| Formula | Symmetry | System | Functional | Remark | Result |
|---|---|---|---|---|---|
| fluorinated (-111) facet of m-HfO2 (θ_F = 18.3 nm⁻²) | - | C atom (bonded to 3 H and C; one of 2 alike) of intact adsorbed acetone, coverage 0.76 per nm² | HSE06 ΔSCF on r2SCAN+rVV10 geometries | not checked against measurements; the surface is metastable, as it has a lower form; a bond of the surface opens | core-level C 1s binding-energy shift (relative to C bonded to 3 H and C in gaseous acetone) 0.54 eV |
| hexagonal V2AlC | P6_3/mmc, #194 | cadmium at an interstitial site | r2SCAN | not checked against measurements; it pushes an atom of Al off its site | solution energy (against bulk Cd) 4.82 eV |
| α-quartz SiO2 | P3221 | Hf on Si's site next to interstitial O, in its lowest form at each charge | HSE06 | depends on the cell's size; not checked against measurements | relaxation volume (charge -2, Fermi level at the valence band top) 47.1 Å³; relaxation volume (charge -2, Fermi level at the conduction band bottom) 13.4 Å³; slope of the formation energy with tensile biaxial strain in the (001) plane (charge -2, Fermi level at the valence band top) -247 meV/%; slope of the formation energy with tensile strain under uniaxial stress along [100] (charge -2, Fermi level at the valence band top, minimum over orientations) -141 meV/%; slope of the formation energy with tensile strain under uniaxial stress along [100] (charge -2, Fermi level at the valence band top, maximum over orientations) -99 meV/% |
| amorphous In-Zn-O with In:Zn = 2:1 | - | O atom (bonded to 4 In; 3.85 Å from the defect) at interstitial H (charge -1; as a hydroxyl; nearest metals In at 2.4 Å, In at 2.7 Å, In at 2.7 Å, In at 3.3 Å and In at 3.4 Å) | LAK on r2SCAN geometries | such values missed their lab check; a learned potential made the glass; it may ionize in a larger cell; metals trap two of the electrons, and in HSE06 such forms are almost never as stable as charge +1 | quadrupole coupling C_Q of ¹⁷O 2.81 MHz |